Calculated properties

optB88-vdW//rev-vdW-DF2 predicts that Si loss from SiCH3* to give CH3* and Si* on Si/Ti-terminated Ti5Si3(0001) (remark: the same calculation in rev-vdW-DF2 missed its lab check; the program warned about an electronic state; the barrier may be too low, as DFT didn't follow the whole path) has an activation barrier from the adsorbed reactant of 1.03 eV. PBEsol on r2SCAN geometries predicts that a neutral Si vacancy in NbSi2 (P6222) (rich limits set by the pure elements or spontaneous vacancies, ignoring other compounds) (remark: not checked against measurements) has a formation energy (Nb-rich) of 1.78 eV and a formation energy (Si-rich) of 2.77 eV.